transition-state theory on rev-vdW-DF2//r2SCAN+rVV10 predicts that the reaction [C2H2O2]H* + RuO4 → [C2H2O2]ORuO2(OH)* at a full inhibitor layer of acetic acid (bound by AcOH + OH* → C2H3O2* + H2O; 3.4 per nm²), less one molecule per cell, on a-SiO₂ slab with 4.1 surface OH per nm² (surface cell area 1.45 nm², p = 10 Pa) (remark: not checked against measurements; one patch of a glass that a learned potential made; the slab has a lower form; with estimated vibrations) has an Arrhenius activation energy referenced to the adsorbed state at 250 °C of 1.14 eV, a log10 of the surface reaction rate constant relative to the adsorbed state, k in s⁻¹, T = 250 °C of 0.0, a log10 of the back-reaction rate constant in s⁻¹ at 250 °C of -3.9 and a log10 of the fraction of impinging molecules that react at 250 °C of -12.9.